Calculated properties

formula  space group  method  highest thermal expansion in any direction at 300 K by HSE06 [10⁻⁶/K]  size of the thermal expansion along the axis that changes most at 300 K by HSE06 [10⁻⁶/K]
orthorhombic MgSiN₂  Pna2₁  first-order quasi-harmonic phonons in HSE06 (with r²SCAN's k-mesh correction)  6.1  6.1